DFT results

- zinc-blende BeS [F-43m], Cu on Be's site, in the growth that favours it most: r2SCAN with HSE06 band edges (remark: further charges may be stable) formation energy (charge 0, Fermi level at VBM) 0.35 eV, formation energy (charge -1, Fermi level at VBM) 2.42 eV
- (310) Mg3NiO4 surface [Pm-3m], terminated by MgNiO2 over Mg2O2, from the bulk band edges: HSE ionization potential (IP) 6.06 eV
- Rb2In2(Te4O10)(TeO3)2 [P-1], Te-on-In antisite defect, Wyckoff 1f, x = 0.5, y = 0, z = 0.5: r2SCAN with HSE06 band edges (remark: further charges may be stable) emission linewidth at room temperature for electron capture by the +3 charge state 0.69 eV
- ordered PbZr0.5Ti0.5O3 [R3m], W-on-Ti substitution: HSE ZPL energy for hole capture by the +1 charge state 2.84 eV, relaxation energy for hole capture in charge state +1 0.94 eV, average phonon energy for hole capture in charge state +1 83 meV, classical barrier for nonradiative hole capture in charge state +1 0.96 eV, luminescence band maximum for radiative capture of a hole by the defect with charge +1 1.90 eV, emission bandwidth at room temperature for hole capture by a center of charge +1 0.68 eV
- (001) TiWO4 surface [P2/m], terminated by O over Ti, O, O and W, from the bulk band edges: HSE ionization potential (IP) 5.67 eV
- Ba2Ge2Te5 [Pna2_1], vacant Te site, on the 4a site, fractional coordinates 0.08, 0.7, 0.55: r2SCAN+rVV10 with HSE06 band edges (remark: further charges may be stable; From another starting structure this defect rearranged the whole cell, so a lower form exists, its energies are upper limits, and its levels may be wrong) charge-state transition level (+2/0) referenced to the VBM 0.42 eV, charge-state transition level (+2/0) under the CBM 0.93 eV
- Sr(VO)2(PO4)2 [Fdd2], (010) surface, ending in V over 2 O, from the bulk band edges: HSE conduction band minimum below the vacuum level 5.57 eV
- BaSnSi3O9 [P-6c2], N on O's site, site 6k at 0.42 0.28 0.25: HSE (remark: further charges may be stable) charge-state transition level (0/-1) referenced to the VBM 2.60 eV, charge-state transition level (0/-1) under the CBM 3.19 eV